Sc2GeO [P63/mmc] was studied in LDA (VWN), where its density of states within about 0.2 eV of the Fermi level equals 0.472 states/eV per atom. Au4CuSi [P4/mmm] was studied in DFT (r2SCAN), where its lattice constant a equals 4.298 Å, its lattice constant c equals 5.728 Å, its density equals 13.80 g/cm³ and its mean distance to the nearest neighbour equals 2.577 Å. Within evGW@r²SCAN, HfSnPtSe6 [Cm] is found to have a calculated smallest direct gap of 1.931 eV. Within OFR2, Hf2S3Se [Pm] (remark: doubtful: it includes the strain energy of another functional's geometry) is found to have a formation energy of -1.67 eV/atom. gallium monochloride (GaCl) [Cmcm] (+1.6% [001] uniaxial strain, lateral dimensions fixed) was studied in optB88-vdW, where its lowest optical phonon at the zone centre (negative if imaginary) equals 56.76 cm⁻¹. Within hybrid DFT (HSE06), HfOsIrAl [F-43m] (fixed TiOsIrAl cell) is found to have a calculated smallest direct gap of 1.325 eV. Within r²SCAN+D3(BJ)-ATM, CsClF6 [R-3] (+1.6% equibiaxial strain in (0001)) is found to have a volume of 17.4 Å³/atom. Sr2Y2CuAgSe6 [Amm2] was studied in r²SCAN+SOC, where its electron effective mass equals 0.67 m_e. Within DFT (r2SCAN), Cr3N2 [R-3m] (-0.8% uniaxial deformation along [1-100]) is found to have a volume of 8.7 Å³/atom. Within PET-MAD-S 1.6 (machine-learned potential), zinc oxide (ZnO) [P63mc] (+1% equibiaxial strain in (11-20)) is found to have an energy relative to the unstrained cell of 1.460 meV/atom and a mean in-plane stress, positive in tension of 1.977 GPa. Within DFT (r2SCAN), LaHgHfAs3 [P21/m] is found to have a density of states within about 0.4 eV of the Fermi level of 0.223 states/eV per atom. Hf3Se4Te2 [C2/m] was studied in optB88-vdW, where its volume equals 27.5 Å³/atom.